Simulation summary

According to r2SCAN, I trapped at a vacancy of O in IrO2 in P42/mnm, no. 136 (I next to 4 Ir and 6 O) has a shortest iodine-iridium distance of 2.31 angstrom, a shortest iodine-oxygen distance of 2.66 angstrom and an off-center displacement of I from the vacancy at the nearest ideal O site of 0.66 angstrom.